First-principles data

RPBE predicts that substitutional phosphorus in diamond-cubic Ge (at the measured lattice, charge +1, Td symmetry, local vibrational mode: the only one, 3-fold degenerate) has a harmonic wavenumber (64-site cell, one k-point) of 337 cm-1.
r2SCAN+rVV10 predicts that the band of the rock of CH3 bonded to Si (the highest in wavenumber of 3 such; 3 modes per cell) at the reacting site after the step Si-H* + SiMe3Cl → Si-SiMe3* + HCl on H-passivated Si(100)-2×1 surface made up of H–Si–Si–H dimers (1.2 nm² cell) (remark: the product may have lower forms) has a harmonic wavenumber (intensity-weighted mean) of 849 cm-1 and a harmonic wavenumber with D in place of H of 713 cm-1.
RPBE at r2SCAN's lattice gives a pair made of nitrogen on the oxygen site and hydrogen at an interstitial site in wurtzite ZnO (charge 0, Cs symmetry, local vibrational mode: the 3rd highest of 3, a bend or wag of H across its bond to N) a harmonic wavenumber of 752 cm-1.
rev-vdW-DF2 gives the band of the Si-N stretch of NH2 bonded to Hf and Si (mixed with the motion of the slab's own bonds; 4 modes per cell) at the reacting site after the step N-HfCl3* + NH3 → N-HfCl2(NH2)* + HCl (earlier: HfCl4 binds at N-H and loses Cl as HCl) on β-Si3N4(0001) with 6.0 NH2 and 6.0 NH per nm² (1.5 nm² cell) (remark: such values missed their lab check in r2SCAN+rVV10; the product may have lower forms; less sure, as it couples to atoms that were held) a harmonic wavenumber (intensity-weighted mean) of 776 cm-1.
r2SCAN+rVV10 gives a gain peak (mostly the symmetric C-H stretch of CH3 bonded to C) in the infrared difference spectrum (after less before, reacting groups only, field normal to the surface, 20 cm-1 line width) of the step O-H* + ZnEt2 → O-ZnEt* + C2H6 on hydroxylated monoclinic HfO2(-111), with 2.3 terminal OH and 2.3 bridging OH per nm² (1.3 nm² cell) (remark: such values missed their lab check in r2SCAN+rVV10; the product may have lower forms) a harmonic wavenumber of 2974 cm-1.
HSE06 at r2SCAN's lattice predicts that C on O's site next to C on O's site in β-Ga2O3 in C2/m (charge -1, at a 3-fold site of O, Ci but nearly C2h symmetry, local vibrational mode: the only one, mainly a stretch of C-C) (remark: its lab check passed, but had no case like this) has a harmonic wavenumber of 1164 cm-1.
r2SCAN+rVV10 predicts that the band of the wag of NH2 bonded to Hf and Si (one mode per cell) at the reacting site after the step N-H* + Hf(NEtMe)4 → N-Hf(NEtMe)3* + HNEtMe on alpha-cristobalite SiO2 (101) surface carrying 4.9 × 10¹⁴ NH2/cm² (1.6 nm² cell) (remark: such values missed their lab check in r2SCAN+rVV10; one of several forms of this termination; the product may have lower forms) has a harmonic wavenumber of 883 cm-1.
r2SCAN+rVV10 predicts that the band of the antisymmetric deformation of CH3 bonded to N (the lower in wavenumber of 2 such; 2 modes per cell) at the reacting site after the step Hf(NMe2)4 → Hf(NMe2)3* + NMe2* on Ru(0001) (clean) (1.0 nm² cell) (remark: such values missed their lab check in r2SCAN+rVV10; the product may have lower forms) has a harmonic wavenumber (intensity-weighted mean) of 1390 cm-1 and a harmonic wavenumber with D in place of H of 999 cm-1.
RPBE at r2SCAN's lattice gives C on B's site next to interstitial H in BN in F-43m (charge +1, C3v symmetry, local vibrational mode: the only one, mainly a stretch of N-H) (remark: rough, as the stretch pulls hard on its neighbours) a harmonic wavenumber (96-site cell, one k-point) of 2665 cm-1.
r²SCAN predicts that a pair made of silicon on the hafnium site and hydrogen at an interstitial site in zircon-type HfSiO4 (charge +1, C1 symmetry, local vibrational mode: the 2nd highest of 3, a bend or wag of H across its bond to O) has a harmonic wavenumber of 1226 cm-1 and a harmonic wavenumber (¹⁸O in place of ¹⁶O at an O 1.00 Å from the defect's H) of 1223 cm-1.
r²SCAN gives a pair made of titanium on the hafnium site and hydrogen at an interstitial site in monoclinic HfZrO4 in Pc (polar orthorhombic phase, Hf and Zr in alternate (001) planes, charge +1, C1 symmetry, local vibrational mode: the highest of 2, mainly a stretch of O-H) a harmonic wavenumber of 3624 cm-1, a harmonic wavenumber (D in place of the defect's H) of 2635 cm-1 and a harmonic wavenumber (¹⁸O in place of ¹⁶O at an O 0.97 Å from the defect's H) of 3612 cm-1.
ωB97X-D3(BJ) predicts that gaseous COS (name: carbonyl sulfide) has a harmonic wavenumber (mode 1 of 4 in ascending order) of 544 cm-1, a harmonic wavenumber (mode 2 of 4 in ascending order) of 545 cm-1, a harmonic wavenumber (mode 3 of 4 in ascending order) of 899 cm-1 and a harmonic wavenumber (mode 4 of 4 in ascending order) of 2155 cm-1.
r²SCAN predicts that a pair made of nitrogen at an interstitial site and nitrogen at an interstitial site in 4H-SiC (4H polytype, charge 0, C1 symmetry, local vibrational mode: the 2nd highest of 5 found about its light atoms, shared by the defect's N and N) has a harmonic wavenumber of 1258 cm-1 and a harmonic wavenumber (¹⁵N in place of ¹⁴N at both of the defect's N) of 1233 cm-1.
r2SCAN+rVV10 predicts that the band of the antisymmetric Si-H stretch of SiH3 bonded to Si (4 modes per cell) at the reacting site after the step Si2H6(g) → SiH3* + SiH3* (at the two atoms of one dimer (bare Si and bare Si)) on otherwise hydrogen-passivated Si0.5Ge0.5(001)-2×1 surface (2.5 nm² cell) (remark: the product may have lower forms) has a harmonic wavenumber (intensity-weighted mean) of 2208 cm-1, an anharmonic wavenumber (Morse estimate) of 2131 cm-1 and a harmonic wavenumber with D in place of H of 1596 cm-1.
ωB97X-D3(BJ) predicts that gaseous CHClI⁻ (singlet, anion of: chloroiodomethyl radical) has a harmonic wavenumber (mode 1 of 6 in ascending order) of 168 cm-1, a harmonic wavenumber (mode 2 of 6 in ascending order) of 417 cm-1, a harmonic wavenumber (mode 3 of 6 in ascending order) of 554 cm-1, a harmonic wavenumber (mode 4 of 6 in ascending order) of 962 cm-1, a harmonic wavenumber (mode 5 of 6 in ascending order) of 1193 cm-1 and a harmonic wavenumber (mode 6 of 6 in ascending order) of 2994 cm-1.
RPBE at r2SCAN's lattice predicts that nitrogen on the gallium site in α-GaN (charge +2, Cs symmetry, local vibrational mode: the 2nd highest of 7) has a harmonic wavenumber of 851 cm-1.
RPBE at r2SCAN's lattice gives a pair made of silicon on the gallium site and an indium monovacancy in monoclinic InGaZnO4 in P2/m (Ga and Zn ordered in rows, charge -2, C1 symmetry, local vibrational mode: the 3rd highest of 4) (remark: its lab check passed, but had no case like this) a harmonic wavenumber of 817 cm-1.
r²SCAN gives a pair made of nitrogen on the oxygen site and silicon on the indium site in bixbyite In2O3 in Ia-3 (charge +3, C1 symmetry, local vibrational mode: the 3rd highest of 6) (remark: its lab check passed, but had no case like this) a harmonic wavenumber of 743 cm-1, a harmonic wavenumber (³⁰Si in place of ²⁸Si at the defect's Si) of 732 cm-1 and a harmonic wavenumber (¹⁸O in place of ¹⁶O at an O 1.73 Å from the defect's Si) of 732 cm-1.
ωB97X-D3(BJ) gives gaseous PO2I (name: iododioxophosphorus) a harmonic wavenumber (mode 1 of 6 in ascending order) of 226 cm-1, a harmonic wavenumber (mode 2 of 6 in ascending order) of 288 cm-1, a harmonic wavenumber (mode 3 of 6 in ascending order) of 364 cm-1, a harmonic wavenumber (mode 4 of 6 in ascending order) of 514 cm-1, a harmonic wavenumber (mode 5 of 6 in ascending order) of 1187 cm-1 and a harmonic wavenumber (mode 6 of 6 in ascending order) of 1493 cm-1.
ωB97X-D3(BJ) predicts that gaseous PBr3⁺ (doublet, cation of: phosphorus tribromide) has a harmonic wavenumber (mode 1 of 6 in ascending order) of 118 cm-1, a harmonic wavenumber (mode 2 of 6 in ascending order) of 119 cm-1, a harmonic wavenumber (mode 3 of 6 in ascending order) of 184 cm-1, a harmonic wavenumber (mode 4 of 6 in ascending order) of 362 cm-1, a harmonic wavenumber (mode 5 of 6 in ascending order) of 541 cm-1 and a harmonic wavenumber (mode 6 of 6 in ascending order) of 542 cm-1.
PBEsol gives the band of the in-plane vibration of H bonded to three Co (the higher in wavenumber of 2 such; one mode per cell) at the reacting site after the step EtSH → SEt* + H* (EtSH dissociates at a bond to H) on Co(0001) (clean) (0.8 nm² cell) (remark: such values missed their lab check in r2SCAN+rVV10; the product may have lower forms) a harmonic wavenumber of 931 cm-1.
HSE06 at r2SCAN's lattice predicts that a pair made of carbon on the aluminum site and zirconium on the aluminum site in alpha-Al2O3 (charge +2, C3 symmetry, local vibrational mode: the highest of 2, 2-fold degenerate) (remark: its lab check passed, but had no case like this) has a harmonic wavenumber of 1448 cm-1.
r²SCAN gives B on Mg's site next to B on Mg's site in MgO in Fm-3m (charge 0, C2 symmetry, local vibrational mode: the 2nd highest of 6, shared by the defect's B and B) (remark: its lab check passed, but had no case like this; the structure may be metastable in r2SCAN) a harmonic wavenumber of 899 cm-1 and a harmonic wavenumber (¹⁰B in place of ¹¹B at both of the defect's B) of 930 cm-1.